First-principles data

We ran r2SCAN meta-GGA on CsRbZnFeH6 (space group P3m1) and found that its G_H is 16.69 GPa, its VRH-averaged elastic modulus E is 41.99 GPa, its second-order elastic constant C11 is 42.14 GPa, its second-order elastic constant C12 is 18.50 GPa and its second-order elastic constant C13 is 1.68 GPa.
When La4RuAg3 (space group Pmm2) is calculated with SevenNet-l3i5 (machine-learned potential), the G_H is 10.68 GPa, the VRH-averaged elastic modulus E is 30.03 GPa, the polycrystalline Poisson's ratio ν (Hill average) is 0.406, the polycrystalline P-wave velocity is 3.042 km s⁻¹, the isotropic aggregate V_S is 1.209 km s⁻¹ and the Debye temperature (elastic) is 134.5 K.